First-principles data

GaN, S on the N site, 1 in 18; revPBE+D3(BJ); calculated largest Eg near the Fermi energy 1.572 eV; calculated ε(lowest unoccupied) − ε(highest occupied) 0.000 eV; vs expt.: undoped GaN (2H, P63mc): band gap = 3.4 eV